{"formula": "SnCdK2S4", "sg": "C2", "measured": "SnCdK2S4 (monoclinic): density 3.209 g/cm³ (calculated from lattice parameters, X-ray)", "xc": "DFT (PBEsol)", "volumetric mass density [g/cc]": 3.25}
{"formula": "BeOsRu2", "sg": "P4/mmm", "xc": "r2SCAN meta-GGA", "volumetric mass density [g/cc]": 13.67, "cohesion energy [eV per atom]": 6.21, "DOS at E_F [per eV per atom]": 0.711}
{"formula": "PtMgBa", "sg": "Pnma", "xc": "DFT-LDA", "volumetric mass density [g/cc]": 8.08, "DOS at E_F [per eV per atom]": 0.34}
{"formula": "NaLi2PdPt2", "sg": "P4/mmm", "xc": "r2SCAN meta-GGA", "volumetric mass density [g/cc]": 10.02, "cohesion energy [eV per atom]": 3.65, "DOS at E_F [per eV per atom]": 0.344}
{"formula": "CaRh3CdSn", "sg": "P3m1", "xc": "DFT (PBE)", "volumetric mass density [g/cc]": 9.13, "energy relative to the most stable decomposition products [meV atom⁻¹]": -4, "cohesion energy [eV per atom]": 4.24, "DOS at E_F [per eV per atom]": 0.26}
{"formula": "K4Te3", "sg": "R-3m", "xc": "r²SCAN+rVV10", "volumetric mass density [g/cc]": 3.02, "energy relative to the most stable decomposition products [meV atom⁻¹]": 34, "cohesion energy [eV per atom]": 2.67}
{"formula": "AlGaPd", "sg": "Pnma", "xc": "r2SCAN meta-GGA", "volumetric mass density [g/cc]": 6.56, "energy relative to the most stable decomposition products [meV atom⁻¹]": 77, "cohesion energy [eV per atom]": 4.05, "DOS at E_F [per eV per atom]": 0.37}
{"formula": "cesium trifluorozincate (CsZnF3)", "sg": "P63/mmc", "xc": "r2SCAN meta-GGA", "volumetric mass density [g/cc]": 4.72, "energy relative to the most stable decomposition products [meV atom⁻¹]": 18, "cohesion energy [eV per atom]": 3.73}
{"formula": "In3Mg", "sg": "I4/mmm", "xc": "r2SCAN meta-GGA", "volumetric mass density [g/cc]": 6.29, "cohesion energy [eV per atom]": 2.29, "DOS at E_F [per eV per atom]": 0.359}
{"formula": "Ni2KS3", "sg": "P-3m1", "xc": "r2SCAN meta-GGA", "volumetric mass density [g/cc]": 3.40, "energy relative to the most stable decomposition products [meV atom⁻¹]": 17, "cohesion energy [eV per atom]": 3.91}
{"formula": "LiCsO2", "sg": "Cmcm", "xc": "r2SCAN meta-GGA", "volumetric mass density [g/cc]": 3.34, "energy relative to the most stable decomposition products [meV atom⁻¹]": 125, "cohesion energy [eV per atom]": 3.24}
{"formula": "Pd2SrSi2", "sg": "I4/mmm", "xc": "r2SCAN meta-GGA", "volumetric mass density [g/cc]": 6.40, "cohesion energy [eV per atom]": 4.63, "DOS at E_F [per eV per atom]": 0.542}
{"formula": "Nb2CAs MAX phase", "sg": "P63/mmc", "measured": "density 8.025 g/cm³ (theoretical density from lattice parameters)", "xc": "r2SCAN meta-GGA", "volumetric mass density [g/cc]": 7.88, "energy relative to the most stable decomposition products [meV atom⁻¹]": -6, "cohesion energy [eV per atom]": 6.59, "DOS at E_F [per eV per atom]": 0.33}
{"formula": "Y2LiNaO4", "sg": "C2", "xc": "DFT (PBEsol)", "volumetric mass density [g/cc]": 4.35}
{"formula": "tetragonal barium zirconium trisulfide", "xc": "r²SCAN+rVV10", "volumetric mass density [g/cc]": 4.35, "energy relative to the most stable decomposition products [meV atom⁻¹]": -28, "cohesion energy [eV per atom]": 5.65}
{"formula": "bismuth antimonide (BiSb)", "sg": "R-3m", "measured": "density 8.392 g/cm³ (284.15 K, specific gravity of Bi-Sb alloy)", "xc": "r²SCAN+rVV10", "volumetric mass density [g/cc]": 8.27, "energy relative to the most stable decomposition products [meV atom⁻¹]": 28, "cohesion energy [eV per atom]": 2.66, "DOS at E_F [per eV per atom]": 0.08}